compound  space group  case  method  stiffness of the softest long-wavelength acoustic wave (at 8.8% tensile strain) [GPa]
rhombohedral Al2O3  R-3c  corundum prototype, [2-1-13] tensile test, uniaxial stress state  r2SCAN  31.9